{"compound": "2H-SnS2", "system": "-1.5% biaxial strain in the (0001) plane", "method": "r2SCAN+rVV10", "volume [Å3/atom]": 22.6}
{"compound": "ordered Sc2In0.5Al0.5", "space_group": "P-6m2", "method": "r2SCAN+SOC", "volume [Å3/atom]": 22.2}
{"compound": "YV2Ga2", "space_group": "I4/mmm", "system": "at 15 GPa", "method": "HSE06", "volume [Å3/atom]": 15.7}
{"compound": "CoPdGe2Si2", "space_group": "R-3m", "method": "r2SCAN+rVV10", "volume [Å3/atom]": 15.1}
{"compound": "Sr4Au2N", "space_group": "I4/mmm", "method": "PBEsol", "volume [Å3/atom]": 28.5}
{"compound": "GaAlPSb", "space_group": "Pmm2", "method": "B3LYP", "volume [Å3/atom]": 25.5}
{"compound": "La2NiZn", "space_group": "Amm2", "system": "+1.5% biaxial strain in the (001) plane", "method": "MS0", "volume [Å3/atom]": 25.2}
{"compound": "Hf2Zr2O", "space_group": "P-3m1", "method": "LDA", "volume [Å3/atom]": 17.7}